DFT (r2SCAN) gives Pb3Ge2Sn (#156) a calculated band gap of 0.0 eV. hybrid DFT (HSE06) gives CsKLi4LaAcAs4 (#8) a calculated band gap of 1.6 eV.